Simulation summary

At the PET-OMat-S (machine-learned potential) level, MoNi2Ti3 in P4/mmm shows a lowest optical phonon at the zone centre (negative if imaginary) of 89.72 cm⁻¹.
At the r2SCAN+D3(BJ) level, Nb3Te2 in I4/mmm shows a lowest optical phonon at the zone centre (negative if imaginary) of 50.28 cm⁻¹.
At the DFT-PBEsol level, Al2O4Zn spinel in Fd-3m (ε_[111] = -0.75%, uniaxial) shows a lowest optical phonon at the zone centre (negative if imaginary) of 187.9 cm⁻¹, a mean electronic relative permittivity of 3.479, a long-wavelength refractive index (mean over directions) of 1.865 and a birefringence (extraordinary less ordinary index) of -0.006. When unstrained Al2O4Zn (spinel, Fd-3m) is measured, the refractive index is 1.805 (at 589 nm).
According to DFT-PBEsol, Al3As2Bi5In4 in R3m (lattice fixed to that of In4Al3As2Sb5) has a lowest optical phonon at the zone centre (negative if imaginary) of 10.88 cm⁻¹.
According to PET-OMat-S (machine-learned potential), Pb2S5Sn2Zn in R-3m has a lowest optical phonon at the zone centre (negative if imaginary) of -56.20 cm⁻¹.
At the DFT-r2SCAN level, SSe4Sr5 in I4/mmm (at 4 GPa) shows a lowest optical phonon at the zone centre (negative if imaginary) of 43.45 cm⁻¹, a mean electronic relative permittivity of 4.768, a long-wavelength refractive index (mean over directions) of 2.184 and a birefringence (extraordinary less ordinary index) of -0.002.
According to DFT-r2SCAN, Ag2CoInPd in P3m1 (+1.6% (0001) biaxial strain) has a lowest optical phonon at the zone centre (negative if imaginary) of 85.82 cm⁻¹.
At the DFT-r2SCAN level, BaIO6Rh in P312 (sheared by +2.25% between the [11-20] and [0001] axes) shows a lowest optical phonon at the zone centre (negative if imaginary) of 84.26 cm⁻¹, a mean electronic relative permittivity of 4.323 and a long-wavelength refractive index (mean over directions) of 2.079.
At the PET-OMAD-S (machine-learned potential) level, CaO6Zn5 in C222 shows a lowest optical phonon at the zone centre (negative if imaginary) of 105.8 cm⁻¹, a mean lattice thermal conductivity at 300 K of 18.12 W/(m K) and a mean lattice thermal conductivity at 300 K with a single isotope of each element of 19.15 W/(m K).
According to PET-OMat-S (machine-learned potential), NbTa2W4 in R-3m has a lowest optical phonon at the zone centre (negative if imaginary) of 121.7 cm⁻¹.
At the PET-MAD-S 1.6 (machine-learned potential) level, MgS3Sr2 in P-3m1 shows a lowest optical phonon at the zone centre (negative if imaginary) of 91.85 cm⁻¹.
According to DFT-HSE06, BiBr6KNa2 in R3 (+0.8% (0001) biaxial strain) has a lowest optical phonon at the zone centre (negative if imaginary) of 42.98 cm⁻¹.
At the HISS+SOC level, ReO3-type O3W (sheared by +2.25% between the [001] and [110] axes) shows a lowest optical phonon at the zone centre (negative if imaginary) of -297.8 cm⁻¹.
According to HSE06+D3(BJ), BaBi2O4 in C2/m has a lowest optical phonon at the zone centre (negative if imaginary) of 42.44 cm⁻¹.
According to DFT (LDA), Al3BN2P2 in P-4m2 (+2.4% (001) biaxial strain) has a lowest optical phonon at the zone centre (negative if imaginary) of 177.2 cm⁻¹.
According to MACE-MPA-0 (machine-learned potential), CaCuMg in P4/nmm has a lowest optical phonon at the zone centre (negative if imaginary) of 92.20 cm⁻¹.
At the DFT-PBEsol level, ScRhTe in F-43m shows a lowest optical phonon at the zone centre (negative if imaginary) of 175.7 cm⁻¹, a mean lattice thermal conductivity at 300 K of 15.00 W/(m K) and a mean lattice thermal conductivity at 300 K with a single isotope of each element of 15.34 W/(m K).
At the DFT-PBEsol level, Cd4HgSTe4 in R3m shows a lowest optical phonon at the zone centre (negative if imaginary) of 18.47 cm⁻¹, a mean lattice thermal conductivity at 300 K of 1.808 W/(m K), a lattice thermal conductivity across the c axis at 300 K of 2.062 W/(m K) and a mean lattice thermal conductivity at 300 K with a single isotope of each element of 1.822 W/(m K).
At the DFT-PBEsol level, CGe2Pb2Sn in I-4m2 (sheared by +1.8% between the [001] and [110] axes) shows a lowest optical phonon at the zone centre (negative if imaginary) of 33.78 cm⁻¹.
According to HSEsol, GaPt2Ti in P63/mmc has a lowest optical phonon at the zone centre (negative if imaginary) of 45.75 cm⁻¹.
At the DFT-PBEsol level, Zr6CoIn2 in P-62m shows a lowest optical phonon at the zone centre (negative if imaginary) of 66.43 cm⁻¹.
At the DFT-r2SCAN level, GaPO4 in C2221 shows a lowest optical phonon at the zone centre (negative if imaginary) of 63.88 cm⁻¹.
According to DFT-r2SCAN, NiRh5 in P4/mmm (ε_[001] = -2%, uniaxial) has a lowest optical phonon at the zone centre (negative if imaginary) of 103.7 cm⁻¹.
According to DFT-PBEsol, Al5As2P2Sb in R3m has a lowest optical phonon at the zone centre (negative if imaginary) of 44.22 cm⁻¹.